DFT results

rubidium manganese chloride (Rb3MnCl5) (space group I4/mcm) / PET-OMat-S (machine-learned potential) / volume 33 Å³ per atom
Pt3Se2 (space group R32) / optB86b-vdW / volume 19 Å³ per atom
AgInZnGeTe4 (space group I-4) / DFT-LDA / hole mass (harmonic mean over directions) 0.446 m_e
NiAs-type BaO (space group P63/mmc), -3% biaxial strain in the (10-10) plane / HSE / volume 20 Å³ per atom
CdTl4P4Se (space group R3m) / SevenNet-0+D3(BJ) (machine-learned potential) / volume 28 Å³ per atom
UFeAs2 (space group P4/nmm), +1% uniaxial strain along [100] / r²SCAN (remark: doubtful) / volume 18 Å³ per atom
Ni-Ag-Cu compound NiAgCu5 (space group R3m), +2% (0001) biaxial strain / EAM (force field) / energy relative to the unstrained cell 5.242 meV/atom / mean in-plane stress, positive in tension 3.097 GPa
copper zinc arsenide (CuZnAs) (space group P63mc), -1.5% (11-20) biaxial strain / HSE (remark: doubtful) / calculated band gap 0.3 eV
manganese nitride (Mn2N) (space group Pnnm), +1% (001) biaxial strain / HSE / calculated band gap 0.0 eV
rubidium potassium gold arsenide (RbK4AuAs2) (space group R-3m) / r²SCAN / volume 32 Å³ per atom
Hf6InGaN (space group P3m1) / GGA-PBEsol / bulk modulus 130 GPa
Co-Pt-Ni-Al compound Co2Pt2NiAl5 (space group Amm2) / SCAN+rVV10 / density of states within about 0.2 eV of the Fermi level 0.380 states/eV per atom / spin polarisation near the Fermi level -9.61 % / largest spin moment on one atom 1.060 μB
Mg-Sc-Li compound Mg2Sc2Li (space group I4/mmm), with the lattice vectors of Mg2Sc2Cu / GGA-PBEsol / elastic constant C33 63.86 GPa / elastic constant C44 53.14 GPa / Poisson's ratio (Hill average) 0.284 / longitudinal speed of sound in a polycrystal 6.209 km/s / transverse speed of sound in a polycrystal 3.412 km/s / elastic Debye temperature 415.0 K
C14H24Pb2 (space group C2/m) / rVV10 (remark: without LO-TO splitting) / highest zone-center phonon frequency 3114 cm⁻¹
Hf-Ni-Hg compound HfNi4Hg (space group F-43m) / HSE (remark: without LO-TO splitting) / highest zone-center phonon frequency 355 cm⁻¹
NbO-type MoN / HSE (remark: doubtful: it includes the strain energy of another functional's geometry) / energy relative to the P63/mmc structure 67.02 meV/atom